Relaxed structures from a DFT study of an O vacancy near the interface of HfO2/SiO2 on Si(001) (model 2)

They can include metastable forms and reference structures, such as a clean host or a free molecule. Learned potentials proposed many of the starting structures, and made any amorphous part.

A periodic cell (H8Hf66O259Si244), relaxed in HSE06:
577
Lattice="10.8885 10.8885 0 -10.8885 10.8885 0 -0.2638 -0.329 39.0348" pbc="T T T"
O -2.936 7.975 0.211
O 7.951 7.971 0.212
O 2.732 8.067 0.279
O 2.731 18.954 0.279
O -8.218 13.456 0.37
O 2.672 13.459 0.369
Si 1.646 6.891 0.613
Si -1.87 9.167 0.568
Si 9.016 9.164 0.568
Si 1.646 17.778 0.611
Si -1.918 3.429 0.742
Si -4.054 6.874 0.681
Si 6.834 6.87 0.682
Si -9.31 12.308 0.748
Si 1.58 12.308 0.737
Si -3.531 12.505 0.653
Si 7.356 12.505 0.653
Si -1.917 14.318 0.742
Si -7.05 9.183 0.751
Si 3.84 9.182 0.75
Si -7.136 14.591 0.807
Si 3.75 14.594 0.814
Si -0.118 18.904 1.75
Si -0.117 8.017 1.751
Si -2.866 5.233 1.918
Si -5.421 13.398 1.868
Si 5.467 13.398 1.869
Si -2.865 16.12 1.92
Si -0.117 2.525 1.972
Si 2.668 10.721 2.046
Si -0.115 13.411 1.967
Si 2.62 5.304 2.072
Si -5.526 8.024 2.087
Si 5.363 8.023 2.087
Si -8.22 10.719 2.051
Si -2.799 10.748 2.051
Si 8.09 10.748 2.051
Si 2.616 16.194 2.077
Si -1.428 6.627 3.204
Si -1.428 17.515 3.204
Si 1.208 3.937 3.347
Si 1.213 9.335 3.266
Si -6.794 12.08 3.316
Si 4.092 12.08 3.315
Si -4.197 14.798 3.328
Si 1.205 14.823 3.346
Si 6.692 14.799 3.327
Si 1.212 20.222 3.267
Si 4.019 6.62 3.408
Si -4.194 9.424 3.402
Si 6.695 9.423 3.402
Si -1.37 12.026 3.392
Si 9.517 12.026 3.394
Si 4.019 17.51 3.409
Si -2.777 7.991 4.631
Si -8.224 13.453 4.635
Si 2.664 13.453 4.635
Si -2.777 18.88 4.631
Si -0.128 5.305 4.682
Si 2.599 8.004 4.663
Si -0.049 10.668 4.732
Si -2.793 13.434 4.662
Si 8.095 13.434 4.662
Si -5.527 16.131 4.732
Si 5.362 16.132 4.732
Si -0.13 16.192 4.682
Si 2.599 18.892 4.664
Si -0.05 21.556 4.733
Si -5.542 10.744 4.767
Si 5.345 10.744 4.766
Si -1.462 3.919 6.037
Si -4.143 6.635 6.018
Si 1.261 6.64 6.033
Si -9.562 12.071 6.017
Si 1.326 12.071 6.017
Si -1.463 14.807 6.037
Si -4.143 17.523 6.018
Si 1.261 17.527 6.033
Si -1.443 9.328 6.056
Si -6.931 9.354 6.051
Si 3.958 9.354 6.05
Si -4.148 12.103 6.062
Si 6.739 12.103 6.062
Si -6.902 14.791 6.068
Si 3.986 14.791 6.067
Si -1.443 20.216 6.057
Si -0.061 2.546 7.358
Si -2.811 5.279 7.402
Si 2.623 5.285 7.399
Si -5.537 7.981 7.373
Si -0.081 7.98 7.417
Si 5.352 7.981 7.372
Si -8.255 10.72 7.422
Si -2.806 10.713 7.4
Si 2.633 10.72 7.422
Si 8.082 10.714 7.399
Si -0.061 13.434 7.359
Si -5.51 13.451 7.421
Si 5.378 13.451 7.421
Si -2.812 16.167 7.402
Si 2.623 16.173 7.399
Si -0.081 18.867 7.416
Si 1.272 3.912 8.743
Si -4.175 9.335 8.736
Si 6.713 9.334 8.736
Si -6.87 12.073 8.749
Si -1.43 12.086 8.732
Si 4.018 12.073 8.749
Si 9.458 12.086 8.731
Si 1.272 14.8 8.743
Si -1.449 6.624 8.761
Si 3.992 6.639 8.764
Si 1.268 9.351 8.773
Si -4.157 14.824 8.784
Si 6.731 14.824 8.784
Si -1.449 17.512 8.762
Si 3.992 17.527 8.764
Si 1.268 20.239 8.773
Si -0.103 5.254 10.109
Si -2.814 7.982 10.112
Si 2.639 8.006 10.145
Si -5.524 10.696 10.09
Si -0.13 10.69 10.105
Si 5.364 10.696 10.09
Si 2.663 13.45 10.079
Si -8.226 13.45 10.079
Si -2.747 13.473 10.118
Si 8.141 13.473 10.117
Si -0.103 16.142 10.109
Si -5.535 16.176 10.135
Si 5.354 16.176 10.135
Si -2.814 18.871 10.112
Si 2.64 18.894 10.145
Si -0.13 21.578 10.104
Si -9.623 12.075 11.359
Si -4.124 12.061 11.379
Si 1.266 12.075 11.36
Si 6.764 12.061 11.379
Si -4.16 6.639 11.494
Si 1.231 6.623 11.453
Si -1.491 9.339 11.504
Si -6.867 9.374 11.502
Si 4.021 9.374 11.502
Si -6.874 14.787 11.48
Si 4.015 14.787 11.48
Si -4.16 17.527 11.495
Si 1.231 17.511 11.452
Si -1.491 20.228 11.504
Si -1.413 3.94 11.556
Si -1.413 14.829 11.557
Si 0.024 2.515 12.806
Si 2.604 5.272 12.784
Si -2.856 10.745 12.835
Si 8.033 10.745 12.835
Si -8.302 10.774 12.754
Si 2.586 10.774 12.755
Si -5.44 13.384 12.755
Si 0.024 13.404 12.808
Si 5.449 13.384 12.755
Si 2.604 16.16 12.784
Si -2.837 5.297 12.919
Si -0.146 7.944 12.852
Si -5.468 8.033 12.867
Si 5.42 8.033 12.867
Si -2.838 16.185 12.92
Si -0.147 18.832 12.852
Si -1.396 1.183 14.108
Si 4.002 6.623 14.09
Si 1.262 9.36 14.083
Si -6.916 12.138 14.077
Si -1.396 12.071 14.109
Si 3.973 12.138 14.077
Si 4.003 17.512 14.088
Si 1.262 20.249 14.082
Si 1.38 3.845 14.223
Si -4.155 14.701 14.229
Si 1.381 14.734 14.225
Si 6.734 14.701 14.228
Si -1.541 6.691 14.349
Si -4.225 9.481 14.311
Si 6.664 9.481 14.31
Si -1.541 17.579 14.349
Si -5.926 15.78 15.304
Si 4.963 15.781 15.304
Si -0.343 4.931 15.371
Si -8.083 8.171 15.36
Si 2.805 8.171 15.363
Si -0.236 10.537 15.428
Si -7.494 13.998 15.414
Si 3.396 13.999 15.414
Si -0.344 15.819 15.373
Si -0.236 21.426 15.427
Si -2.504 2.664 15.537
Si -6.013 10.541 15.531
Si 4.876 10.541 15.53
Si -2.504 13.551 15.538
Si -2.605 8.463 15.686
Si 8.284 8.463 15.685
O -1.458 3.862 15.895
O -7.017 9.296 15.888
O 3.872 9.297 15.888
O -1.459 14.75 15.895
O -1.354 9.468 15.998
O -1.355 20.357 15.996
O 2.082 7.478 16.643
H -10.474 11.171 16.606
H 0.414 11.172 16.607
O 2.082 18.362 16.638
H 5.268 5.243 16.72
O 0.446 5.351 16.71
H 5.269 16.133 16.719
O 0.442 16.239 16.714
O -2.833 12.787 16.939
O 8.055 12.79 16.938
O -5.836 11.287 16.978
O 5.055 11.287 16.977
O -7.096 13.592 16.983
O 3.795 13.593 16.983
O -3.32 8.327 17.173
O 7.569 8.326 17.171
Si 1.187 6.484 17.526
Si 1.186 17.373 17.524
Si -6.241 12.569 17.898
Si 4.649 12.568 17.897
O 0.02 7.355 18.216
O 0.021 18.25 18.212
Si -3.279 12.348 18.436
Si 7.611 12.349 18.434
O 2.133 5.639 18.54
O -3.313 10.711 18.501
O 7.578 10.711 18.497
O 2.131 16.532 18.541
Si -3.31 9.101 18.605
Si 7.578 9.101 18.602
O 6.085 12.948 18.588
O -4.804 12.95 18.587
O -6.995 7.436 19.084
O 3.904 7.424 19.084
O -7.294 12.378 19.144
O 3.594 12.373 19.14
O -2 8.602 19.425
O -6.734 9.964 19.407
O 4.143 9.954 19.401
O -2.003 19.487 19.425
O -2.242 2.029 19.547
O -4.567 8.541 19.495
O 6.321 8.544 19.494
O -2.244 12.919 19.549
Si -0.547 7.9 19.61
Si -0.547 18.791 19.608
Si 3.071 6.186 19.718
Si 3.068 17.083 19.719
Si -6.138 8.549 19.88
Si 4.75 8.545 19.878
Si -7.258 11.221 20.241
Si 3.626 11.215 20.235
O 4.168 5.161 20.27
O 0.567 8.778 20.309
O 4.17 16.063 20.268
O 0.565 19.671 20.308
O -0.423 3.803 20.576
O -0.932 6.599 20.567
O -0.422 14.691 20.578
O -0.929 17.488 20.562
Si -1.243 2.399 20.807
O -4.113 5.802 20.784
Si -1.243 13.288 20.808
O -4.116 16.689 20.776
O 2.02 6.576 20.918
O 2.016 17.468 20.919
O -0.158 1.156 20.999
O -8.668 10.78 20.955
O 2.217 10.778 20.952
O -0.162 12.042 20.998
Si -5.475 16 21.298
Si 5.411 16.008 21.301
O -6.639 8.377 21.43
O 4.249 8.376 21.429
O -6.31 11.57 21.487
O 4.576 11.562 21.48
Hf -2.631 6.712 21.703
Hf 1.951 8.515 21.734
O -3.905 10.477 21.746
O 6.982 10.473 21.735
O -5.316 14.455 21.691
O 5.563 14.46 21.687
Hf -2.633 17.603 21.693
Hf 1.949 19.408 21.735
Hf 0.242 5.243 21.829
Hf 0.24 16.137 21.828
Si -9.877 11.443 21.927
Si 1.009 11.44 21.925
O -2.112 2.448 22.183
O -2.11 13.338 22.186
O -1.79 8.653 22.257
O -1.791 19.541 22.251
Si -5.207 11.109 22.529
Si 5.684 11.107 22.519
O -4.069 7.959 22.648
O 6.821 7.958 22.647
Si -3.196 9.359 22.692
Si 7.692 9.36 22.686
O -10.215 10.03 22.702
O 0.676 10.027 22.703
O -1.689 5.449 22.806
O -5.813 5.762 22.811
O 5.081 5.756 22.809
O -1.693 16.343 22.801
O -9.232 12.482 22.933
O 1.652 12.484 22.928
O 0.575 7.371 22.987
O 0.569 18.266 22.991
O -0.004 3.723 23.079
O 2.027 5.031 23.138
O -0.006 14.62 23.08
O 2.027 15.926 23.142
O -7.968 8.196 23.532
O 2.923 8.19 23.533
O -4.824 12.379 23.473
O 6.066 12.379 23.46
Hf -5.967 7.728 23.636
Hf 4.923 7.721 23.636
Hf -5.482 14.428 23.629
Hf 5.406 14.417 23.623
O -5.51 9.98 23.681
O 5.387 9.983 23.68
Hf -1.773 3.332 23.924
Hf -1.773 14.222 23.927
Hf -0.522 19.766 24.045
Hf 1.619 3.199 24.135
Hf -0.509 8.868 24.05
O -2.783 10.043 24.097
O 8.113 10.054 24.084
Hf 1.616 14.09 24.13
O -3.69 3.988 24.276
O -7.206 13.708 24.326
O 3.678 13.7 24.321
O -3.687 14.877 24.285
Hf 1.961 6.568 24.48
Hf 1.956 17.466 24.481
O -1.93 7.73 24.99
O -1.935 18.627 24.994
O -0.134 2.42 25.219
O 3.823 6.547 25.18
Hf -4.192 11.286 25.235
Hf 6.681 11.276 25.23
O -0.123 13.312 25.215
O 3.815 17.454 25.194
O -4.739 7.508 25.293
O 6.145 7.516 25.295
O -2.611 12.751 25.27
O 8.263 12.753 25.272
O 0.657 5.228 25.374
O 0.074 10.251 25.442
O 0.649 16.134 25.373
O 0.059 21.157 25.434
O 0.657 7.827 25.622
O 0.656 18.737 25.628
O -1.792 4.487 25.911
O -5.666 15.251 25.872
O 5.219 15.259 25.861
O -1.786 15.379 25.922
Hf -0.913 6.342 26.134
O 5.825 12.85 26.124
O 2.047 14.239 26.149
Hf -0.919 17.241 26.135
O 2.045 3.327 26.153
O -5.046 12.845 26.157
Hf -1.091 0.844 26.302
Hf -1.069 11.726 26.295
Hf -3.714 3.597 26.396
Hf -3.379 8.56 26.445
O -5.155 10.025 26.442
Hf -6.966 13.61 26.433
Hf 3.923 13.629 26.42
Hf -3.71 14.492 26.407
Hf 7.496 8.56 26.458
O 5.709 10.039 26.452
O 8.207 10.488 26.546
O -2.663 10.489 26.551
Hf -5.715 6.287 26.766
Hf 5.167 6.282 26.767
Hf 0.225 3.705 27.031
Hf 0.226 14.609 27.03
O 3.1 8.759 27.243
Hf 1.208 9.423 27.187
Hf -9.697 9.452 27.158
O -7.542 11.811 27.198
O -7.81 8.79 27.285
O 3.341 11.858 27.262
O -4.044 5.225 27.534
O -1.922 7.551 27.489
O -4.044 16.123 27.536
O -1.923 18.45 27.493
O -1.16 2.333 27.696
O -1.144 13.215 27.687
O -4.619 7.77 27.843
O 6.267 7.766 27.85
O 0.047 0.06 27.895
O -0.193 5.535 27.875
O 0.075 10.951 27.894
O -0.179 16.452 27.875
Hf -6.371 10.117 28.124
Hf 4.489 10.106 28.146
O 3.82 6.152 28.249
O -3.638 13.699 28.315
O 7.22 13.676 28.304
O -7.061 14.328 28.346
O 3.875 14.379 28.33
O 3.826 17.082 28.257
O 1.111 2.685 28.531
O 0.745 7.992 28.485
O 1.115 13.619 28.539
O 0.75 18.948 28.503
O -4.41 10.103 29.089
O 6.45 10.107 29.086
Hf -8.042 12.656 29.142
O 2.318 10.036 29.19
O -8.536 10.217 29.224
Hf 2.891 12.769 29.174
Hf -0.972 7.105 29.305
Hf 2.722 7.671 29.267
Hf -0.964 18.017 29.306
Hf 2.728 18.593 29.267
O -6.236 11.744 29.365
O 4.603 11.716 29.435
Hf -0.386 1.386 29.473
Hf -3.728 4.483 29.525
Hf -0.372 12.267 29.452
Hf -3.732 15.395 29.537
O -6.441 8.618 29.648
O 4.448 8.587 29.647
O 8.609 11.644 29.647
Hf 6.599 12.15 29.576
Hf -4.264 12.166 29.566
O -2.263 11.64 29.651
O -2.025 5.433 29.764
O -2.019 16.34 29.765
Hf -4.485 8.131 29.882
Hf 6.393 8.109 29.893
Hf 4.08 4.702 29.998
O -4.965 6.02 29.991
O 5.919 6.024 30
Hf 4.127 15.659 30.019
O -2.351 8.409 30.09
O -2.344 19.315 30.091
O -5.241 14.078 30.264
O 5.648 14.077 30.269
O 2.675 5.974 30.508
O 1.502 12.13 30.494
O 2.71 16.931 30.521
O -9.371 12.211 30.567
O -0.383 10.464 30.811
O 10.511 10.513 30.814
O 2.898 14.152 30.815
O -0.415 2.852 31.049
O -0.182 6.434 31.021
O -0.399 13.729 31.045
O -0.164 17.327 31.01
O 1.836 8.203 31.086
O 1.82 19.139 31.077
Hf -9.241 10.224 31.207
Hf 1.634 10.178 31.179
Hf -2.365 10.304 31.255
Hf 8.522 10.309 31.255
O -3.053 3.798 31.373
O -3.048 14.694 31.373
O -3.878 11.994 31.506
O 7.011 11.989 31.512
Hf -1.206 4.712 31.589
Hf -1.192 15.601 31.576
O -4.115 9.185 31.685
O 6.772 9.186 31.68
Hf 1.376 13.611 32.026
Hf 1.34 2.727 32.071
O -7.503 10.381 32.096
O 3.366 10.383 32.073
O -6 15.604 32.126
O 4.944 15.631 32.144
Hf 1.543 6.516 32.256
Hf -4.758 13.748 32.314
Hf 6.137 13.755 32.323
Hf 1.547 17.43 32.252
O 0.784 4.583 32.506
O 0.805 15.474 32.477
O -5.509 7.422 32.623
O 5.384 7.408 32.592
O -9.745 11.621 32.947
O 1.136 11.639 32.916
O -6.194 12.495 32.904
O 4.691 12.492 32.884
Si 4.73 5.998 33.145
Si -4.703 8.734 33.141
Si 6.176 8.727 33.128
Si -6.148 6.007 33.171
O -2.034 10.337 33.229
O 8.85 10.331 33.229
O -1.891 5.358 33.306
Si -6.69 11.028 33.315
Si 4.186 11.025 33.29
O -1.873 16.261 33.288
O 3.175 6.257 33.364
O 3.176 17.132 33.36
O 0.573 7.58 33.606
O 0.581 18.487 33.608
O -5.573 9.938 33.774
O 5.293 9.925 33.753
O -3.481 8.427 34.166
O 7.392 8.426 34.162
O -4.321 14.211 34.173
O 6.557 14.212 34.187
O 1.591 2.615 34.422
Si 1.672 11.819 34.433
O 1.588 13.513 34.394
O 5.607 5.749 34.466
O -5.285 5.758 34.501
Si -9.206 11.81 34.461
Si -2.336 9.53 34.6
Si 8.541 9.526 34.599
O -7.718 11.24 34.592
O 3.157 11.243 34.566
Si -1.651 5.138 34.874
Si -1.646 16.032 34.856
O -0.699 3.813 35.038
O -0.697 14.705 35.016
Si 0.032 7.634 35.107
Si 0.033 18.529 35.107
Si -4.496 4.538 35.212
O -0.972 8.901 35.225
Si -4.493 15.429 35.193
O -0.984 19.786 35.226
O -0.865 6.362 35.541
Si 0.8 14.456 35.541
O -0.858 17.25 35.532
Si 0.797 3.561 35.562
O 0.759 11.292 35.643
O -3.019 4.97 35.703
O -10.119 11.281 35.668
O -3.017 15.868 35.681
O 1.628 4.896 35.793
O -2.981 10.386 35.833
O 7.898 10.383 35.832
O 1.628 15.791 35.782
O 1.326 7.535 36.119
O 1.324 18.429 36.121
O 5.481 15.142 36.513
O -5.403 15.152 36.496
Si 1.927 6.167 36.767
Si 1.925 17.058 36.764
O 0.725 2.656 36.896
O 0.73 13.55 36.874
Si 0.232 1.115 37.025
O 3.543 6.173 36.958
Si 0.237 12.01 37.008
O 3.542 17.062 36.955
O -1.365 1.058 37.112
O -1.36 11.953 37.112
Si -2.537 10.855 37.31
Si 8.344 10.851 37.309
Si 4.688 5.177 37.556
Si 4.684 16.07 37.561
O -3.762 11.557 38.134
O 7.122 11.554 38.134
O 1.143 5.889 38.174
O -1.903 9.633 38.19
O 8.978 9.628 38.187
O 1.143 16.776 38.171
O -10.034 11.335 38.348
O 0.867 11.343 38.329
H -1.805 3.487 38.393
O 5.761 6.047 38.395
O -5.129 6.056 38.393
H -1.807 14.378 38.393
O 3.956 4.096 38.483
O 3.95 14.999 38.495
H -6.687 9.447 38.576
H 4.204 9.445 38.576
